{"compound": "monoclinic ZrO2", "space_group": "P21/c", "system": "C on O's site, charge +2, spin 1, on the O site with 3 Zr at a mean 2.09 Å, about C1 symmetry, nucleus: Zr with 6 O at 2.03 to 2.19 Å and 1 C at 2.40 Å, 2.4 Å from the atom with the most spin", "method": "r2SCAN on HSE06 geometries", "remark": "this charge is never the stable one; the ground state is unsure; the isotropic part is numerically unsure by about 3 MHz; the isotropic part lacks core polarization; in a test radical the isotropic part was over 25% off the all-electron value", "⁹¹Zr isotropic hyperfine coupling constant [MHz]": 5.86}